Formula; Symmetry; Case; Functional; EA [eV]
Ga2AlAs3; P31m; (10-10) surface, 18.0 Å film; r²SCAN+rVV10; 3.85